According to PBE, Hf9MoMn3P in P63/mmc has a net spin moment of 0.00 μB per atom.
According to LDA, L10 MnGa has a net spin moment of 1.14 μB per atom.
According to PBE, Nb2CrFeCo8 in P63mc has a net spin moment of 1.20 μB per atom.
According to r²SCAN, TiVO4 in P21/m (-4.5% biaxial strain parallel to (100)) has a net spin moment of 0.17 μB per atom.